Computed values

At the PBEsol level, the N–vacancy complex (N_i–Vac_Al) in ReAl6 [No. 63] (vacancy on the 8e Al site, in a hole beside the vacant site) (remark: not checked against measurements) shows a formation energy relative to that of N's most stable site (extreme Al-rich limit, where a native defect costs no energy) of 2.36 eV, a formation energy relative to that of N's most stable site (extreme Re-rich limit, where a native defect costs no energy) of 1.81 eV and a formation energy relative to that of N's most stable site (chemical potentials midway between their two extremes) of 2.03 eV.
According to harmonic transition-state theory on rev-vdW-DF2, the reaction Ni(CO)4* → Ni(CO)3* + CO* on Si-terminated NiSi2(111) precovered with 15.6 Ni per nm² (1.15 nm² cell) (remark: this method missed its lab check on clean surfaces' barriers; the saddle is mainly another motion than the bond's breaking) has a log10 of the backward rate constant in s⁻¹ (300 °C, per site at unit coverages) of -13.2 and a log10 of the reaction probability per collision from the gas (300 °C) of 0.0.
According to rev-vdW-DF2//r2SCAN+rVV10, the removal of one surface atom as IrF4(g) on initially clean Ir(100) after adsorption of 10.2 F atoms per nm² (1.18 nm² cell) (remark: not checked against measurements; an upper bound) has a removal energy (at the easiest site found, with any ligands taken from the surface) of 4.19 eV.
According to HSE06, interstitial oxygen near the interface between amorphous HfO2 and the underlying amorphous InGaZn4O7 (1.0 Å into the amorphous InGaZn4O7 from interface 2, bonded to 2 O at charge +2, bonded to 2 Hf + 1 Zn at charge -2) (remark: one site in one model; the glass itself may hold the carrier; includes a wider rearrangement of the stack; the defect moves or rebonds away from this site; not converged with the cell's size; its depth differs with its charge; this method missed its lab check; includes rebonding) has a mass-weighted displacement ΔQ between the charge states (0/-2) of 28.6 amu^½ Å.
At the DD-r2SCAN level, a substitutional Co impurity at the Hf site (Co_Hf) in HfSiO4 [No. 141] (in its lowest form at each charge) (remark: not checked against measurements) shows a relaxation volume (charge -2, Fermi level at the valence band top) of 2.9 Å³ and a relaxation volume (charge -2, Fermi level at the conduction band bottom) of -4.9 Å³.
At the r2SCAN ΔSCF level, an O atom (bonded to 3 Hf at 2.07 to 2.16 Å; 4.0 Å from the defect's centre; 4.4 Å into the monoclinic HfO2(010) from the electrode's outer plane) at C on O's site (1.4 Å outside the electrode's outer plane) in a stack of monoclinic HfO2(010) film contacted on both sides by W(110) (remark: atoms' shifts narrowly missed their lab check; one small model of the interface; atoms move off their sites; the shift's zero is unsure by a few tenths of an eV) shows a core-level O 1s binding-energy shift (relative to the mean line 3 to 5.5 Å from the metal in the monoclinic HfO2(010) without the defect) of -0.10 eV.
According to r2SCAN+rVV10, a loss peak (mostly the S-H stretch of weakly hydrogen-bonded SH2 bonded to Zn; the lower in wavenumber of 2 such) in the infrared difference spectrum (after less before, reacting groups only, field normal to the surface, 20 cm-1 line width) of the step S-H* + SiMe3(NMe2) → S-SiMe3* + HNMe2 on zinc-blende ZnS(110) with 1 ML of H2S (one per surface Zn), one-third dissociated into SH and H (1.2 nm² cell) (remark: not checked against measurements; the product may have lower forms) has an infrared intensity lost (per cell, as that of one line of the same height) of 21 km/mol.
At the B3LYP-D4/C-PCM with no outer waters level, aqueous-phase [Pb(C2H7NO)(OH)]+ (distorted trigonal pyramidal, singlet, ligand bound by 1 alcohol OH and 1 amine N, protonated at coordinated alcohol O; ligand, in any protonation state: ethanolamine) shows a bond length from Pb to the ligand's amine N of 2.496 Å, a bond length from Pb to the ligand's alcohol OH of 2.530 Å and a bond length from Pb to hydroxide of 2.216 Å.
According to r2SCAN with half a core hole, an O atom (neighbours Zn at 2.06 Å (which has 4 O), In at 2.11 Å (6 O), In at 2.23 Å (6 O), In at 2.29 Å (6 O)) in InGaZnO4 quenched into the amorphous state at 3 K ps⁻¹ (defect-free, quenched sample 8, 1 eV broadening, energy scale calibrated to ZnO's measured peak) (remark: such values missed their lab check; a learned potential made the glass) has an onset of the O K-edge absorption (where the cross-section reaches 0.25 Mb) of 531.28 eV, a centroid of the O K-edge absorption (over 528 to 548 eV) of 538.21 eV, a peak energy of the O K-edge absorption (1st of 2 peaks) of 533.2 eV and a peak energy of the O K-edge absorption (2nd of 2 peaks) of 538.7 eV.
According to harmonic transition-state theory on optB88-vdW//rev-vdW-DF2, the reaction Ru(CH2CHCHCH2)(PhEt)* → Ru(CH2CHCHCH)(PhEt)* + H* on Ru(0001) (PhEt: ethylbenzene) (remark: the same calculation in rev-vdW-DF2 missed its lab check on barriers) has a log10 of the backward rate constant in s⁻¹ (300 °C, per site at unit coverages) of 2.4.
According to DD-PBE0 on HSE06 geometries, Ir on Ga's site in wurtzite GaN [P63mc] (charge 0, spin 1, about Cs symmetry, nucleus: Ir with 4 N at 2.02 to 2.13 Å, part of the defect and with the most spin) (remark: transition-metal guests' couplings missed their lab check; much of the isotropic part may be the PAW potential's error; the PAW potential made test molecules' isotropic parts too large; the orbital term is left out, and may be large; the isotropic part lacks core polarization) has an isotropic ¹⁹³Ir hyperfine coupling a of -60.3 MHz.
At the PBEsol level, the fcc Cu Σ5(310)[001] symmetric tilt grain boundary with substitutional Ta (one Ta atom per 0.20 nm² of boundary, pulled along its normal at 0 K with the lateral lattice held, 40-site bicrystal 3.6 Å across at its narrowest with boundaries 12 Å apart, strain counted from the clean bicrystal's length, tension positive) shows a normal stress (at 0% strain) of -1.4 GPa, a normal stress (at 3% strain) of 4.6 GPa, a normal stress (at 6% strain) of 9.9 GPa, a normal stress (at 9% strain) of 14.1 GPa, a normal stress (at 12% strain) of 17.3 GPa and a normal stress (at 15% strain) of 19.8 GPa.